First-principles data

| Crystal | Symmetry | System | Theory | Remark | Result |
|---|---|---|---|---|---|
| Ga3AsSb2 | P3m1 | Ge substituting for Sb (site 1 of 2), under +3% of biaxial strain in the (0001) plane ({111} on the underlying cubic axes), 1 in 8 | r²SCAN | - | density of electronic states g(E) within roughly 0.4 eV on either side of the Fermi level 0.144 states/eV per atom |
| CoNiAl2 | P4/mmm, tetragonal | neutral aluminum vacancy defect (Vac_Al), 32-atom supercell | PBE | - | density of electronic states g(E) within roughly 0.4 eV on either side of the Fermi level 0.529 states/eV per atom; spin polarisation of the electronic states near the Fermi level 11.07 %; total magnetic moment per cell 2.554 μB; maximum local spin moment 0.323 μB |
| KMnP | P4/nmm, tetragonal | Rb on the K site, under -1.5% of biaxial strain in the (001) plane, 12.5% Rb | PBE | not the ground state | density of electronic states g(E) within roughly 0.4 eV on either side of the Fermi level 0.690 states/eV per atom; spin polarisation of the electronic states near the Fermi level -35.31 %; total magnetic moment per cell 13.04 μB; maximum local spin moment 1.726 μB |
| Pt3PdSi2 | C222, orthorhombic | gold dopant on a palladium site (Au_Pd), substitution level 1/4 | PBEsol | - | density of electronic states g(E) within roughly 0.4 eV on either side of the Fermi level 0.311 states/eV per atom |
| Ti2HfCN2 | P-3m1, trigonal | neutral hafnium vacancy defect (Vac_Hf), 24-atom supercell | PBEsol | - | density of electronic states g(E) within roughly 0.4 eV on either side of the Fermi level 0.218 states/eV per atom |
| TaWS4 | P-6m2, hexagonal | arsenic dopant on a sulfur site (As_S) (next to 3 Ta), substitution level 1/16 | PBE+D3(BJ) | - | density of electronic states g(E) within roughly 0.4 eV on either side of the Fermi level 0.364 states/eV per atom |
| Bi7Sb | Pm, monoclinic | intermediate pair configuration | LDA | doubtful | density of electronic states g(E) within roughly 0.4 eV on either side of the Fermi level 0.177 states/eV per atom |
| VWN2 | P-6m2, hexagonal | oxygen dopant on a nitrogen site (O_N), 12.5% O doping | PBE | - | density of electronic states g(E) within roughly 0.4 eV on either side of the Fermi level 0.545 states/eV per atom |
| Sn6Ge3Si5 | P1 | neutral Sn-on-Si antisite (next to 2 Si and 2 Sn), 28-atom cell | LDA | - | density of electronic states g(E) within roughly 0.4 eV on either side of the Fermi level 0.097 states/eV per atom |
| NbSnSe4 | P-3m1, trigonal | neutral tin vacancy defect (Vac_Sn), 24-atom supercell | PBE+D3(BJ) | - | density of electronic states g(E) within roughly 0.4 eV on either side of the Fermi level 0.666 states/eV per atom |
| MnOF | Pnma, orthorhombic | - | r2SCAN+rVV10 | - | density of electronic states g(E) within roughly 0.4 eV on either side of the Fermi level 0.147 states/eV per atom; spin polarisation of the electronic states near the Fermi level 100 %; maximum local spin moment 3.798 μB |
| NbW3S8 | Pmm2, orthorhombic | neutral tungsten vacancy defect (Vac_W) (site 2 of 3), 24-atom supercell | PBE+D3(BJ) | - | density of electronic states g(E) within roughly 0.4 eV on either side of the Fermi level 0.558 states/eV per atom |